bilayer of α-In2Se3-type Al2Se3 (fourfold side down) on α-In2Se3-type Al2Se3 (fourfold side up) midway between AcBbA BcCaB and AcBbA CaAbC stacking, stacking written from the bottom layer up, anion sites capitalized
functional: rev-vdW-DF2
remark: not checked against measurements; sensitive to the choice of valence shells
energy relative to AcBbA BcCaB stacking: 14.13 meV per unit cell
interlayer spacing between the facing atomic planes: 3.396 Å